DFT results

Mg3PdIn in C2/m; r²SCAN; volume: 20.5 Å³/atom
LuScNb2Si2 in P4mm; PET-MAD-S 1.6 (machine-learned potential); volume: 19.1 Å³/atom
Nb2Ti3C5 in C2/m; SevenNet-l3i5 (machine-learned potential); volume: 10.7 Å³/atom
Ca2OS in Pmmn; GGA-PBEsol; volume: 18.8 Å³/atom